Calculated properties

* TaVRu (I4mm): DFT-r2SCAN density of states at the Fermi level with spin-orbit coupling 0.63 per eV per atom, cohesive energy per atom with spin-orbit coupling (SOC) 6.42 eV per atom